Computed values

Q: What does LDA give for Ga3AlP3As (space group Amm2)?
A: The volume is 20.3 Å³ per atom.